DFT results

crystal  symmetry  system  method  remark  result
Al on Ga's site near the interface of amorphous SiO2 on amorphous InGaZnO4  -  6.4 Å into the amorphous InGaZnO4 from interface 1  DFT-HSE06  one site in one model; shallow levels aren't counted  stable charge across the gap of amorphous InGaZnO4 0.00 e
wurtzite ZnO alloyed with Li and Sc at 8.33% and 8.33% of the cation sites, respectively  -  stress-free, one quasi-random Zn40Li4Sc4O48 cell  DFT (LDA)  not checked against measurements  longitudinal sound speed along c at open circuit 5.81 km/s
Ti(OiPr)4 adsorbed on bare AlN(10-10)  -  coverage 0.59 per nm², intact  r2SCAN+rVV10  -  deformation energy of the surface 0.85 eV; deformation energy of the adsorbate 2.75 eV; interaction energy of the deformed adsorbate and surface -9.13 eV; nonlocal dispersion term of the adsorption energy -1.10 eV
amorphous Ga2O3  -  O atom (bonded to 3 Ga; 2.41 Å from the defect) at an O vacancy holding two H (charge +2; as one H on metal and a hydroxyl; the missing O was bonded to 3 Ga; nearest metals Ga at 1.8 Å, Ga at 1.8 Å, Ga at 2.6 Å, Ga at 3.1 Å and Ga at 3.5 Å)  DFT-r2SCAN  not checked against measurements; a learned potential made the glass; without the cell's charged background, about 0.2 eV higher per unit of positive charge; with the core hole its sign may differ  initial-state O 1s binding-energy shift (relative to its element's mean in the defect-free film) 0.67 eV; initial-state O 1s binding-energy shift (relative to the same atom without the defect) 0.69 eV
Cl dopant at the O site of amorphous Ga-Zn-O with cation ratio Ga:Zn = 1:2  -  at an O site originally bonded to Ga at 1.83 Å, Ga at 1.85 Å, Zn at 1.99 Å, Fermi level at the conduction band minimum, against ½Cl2 and ½O2  DFT-HSE06  a learned potential made the glass; not checked against measurements; one site in one model; includes a lasting rearrangement of the glass  formation energy (charge +1) 2.27 eV; formation energy (charge -1) 3.70 eV
OH-terminated amorphous Al2O3 (7.2 OH nm⁻²)  -  reaction O-H* + BuCCH → O-(BuCCH·H)* (BuCCH = 1-hexyne), 1.11 nm² cell, gas at 10 Pa  transition-state theory on HSE06-D3(BJ)//r2SCAN+rVV10  r2SCAN+rVV10 missed its lab check on sticking probabilities; includes a surface proton's move; one patch of a glass that a learned potential made; other bonds change too; the product can fall back, so it assumes a further step that takes 1 s; the slab has a lower form  log10 of the net rate per site in s⁻¹, ignoring competing reactions (150 °C) -9.0; log10 of the net rate per site in s⁻¹, ignoring competing reactions (250 °C) -7.8; log10 of the net rate per site in s⁻¹, ignoring competing reactions (350 °C) -8.5; log10 of the net rate per site in s⁻¹, ignoring competing reactions (450 °C) -9.5
gas-phase reaction BCl2(dmp) → BCl2 + dmp  -  dmp: 3-dimethylaminopropyl  a collision-limit estimate on CCSD(T)//PBE0-D3(BJ)  not checked against measurements  log10 of an upper bound on the high-pressure rate constant in s⁻¹ (200 °C) -37.1; log10 of an upper bound on the high-pressure rate constant in s⁻¹ (300 °C) -26.8; log10 of an upper bound on the high-pressure rate constant in s⁻¹ (400 °C) -19.6
amorphous multicomponent oxide with In, Ga and Zn cations in a mole ratio of 1:1:4  -  O atom (bonded to 2 In and 2 Zn; 3.52 Å from the defect) at interstitial H (charge -1; as a hydroxyl; nearest metals Zn at 2.2 Å, Zn at 2.7 Å, In at 2.7 Å, Zn at 2.7 Å and Zn at 2.8 Å)  DFT-r2SCAN  not checked against measurements; a learned potential made the glass; it may ionize in a larger cell; metals trap two of the electrons, and in HSE06 such forms are almost never as stable as charge +1; without the cell's charged background, about 0.2 eV higher per unit of positive charge; with the core hole its sign may differ  initial-state O 1s binding-energy shift (relative to its element's mean in the defect-free film) -0.25 eV; initial-state O 1s binding-energy shift (relative to the same atom without the defect) -0.05 eV
wurtzite ZnO  #186  Vac_O-N_O, in its lowest form at each charge  DFT-HSE06  not checked against measurements  lowest principal value of the elastic dipole (positive if it expands the crystal) (charge +2, Fermi level at the valence band top) 12.4 eV; middle principal value of the elastic dipole (positive if it expands the crystal) (charge +2, Fermi level at the valence band top) 12.4 eV; highest principal value of the elastic dipole (positive if it expands the crystal) (charge +2, Fermi level at the valence band top) 16.7 eV
clean (110) facet of Mo  -  reaction [C5H7O2]* + Mo(NtBu)2(NMe2)2 → NMe2* + [C5H7O2]Mo(NtBu)2(NMe2)* (Mo(NtBu)2(NMe2)2 = bis(tert-butylimido)bis(dimethylamido)molybdenum) at a full inhibitor layer of acetylacetone (enol) (bound by Hacac → C5H7O2* + ½ H2; 3.3 per nm²), less one molecule per cell,, 1.54 nm² cell, gas at 10 Pa  transition-state theory on rev-vdW-DF2//r2SCAN+rVV10  not checked against measurements; from a constrained structure, not a true saddle; with estimated vibrations  log10 of the rate constant of the reaction from the adsorbed state in s⁻¹ (250 °C) -10.5
2H-WSe2  -  H_i center  r2SCAN+rVV10  -  Bader charge of the H atom (defect charge +1) -0.40 e; Bader charge of the H atom (defect charge 0) -0.35 e; Bader charge of the H atom (defect charge -1) -0.34 e
SiHI2 adsorbed on Co/Si-terminated CoSi(100)  -  -  RPBE//rev-vdW-DF2  the same calculation in rev-vdW-DF2 missed its lab check  formation energy (against HI(g), SiH4(g) and H2(g)) -2.48 eV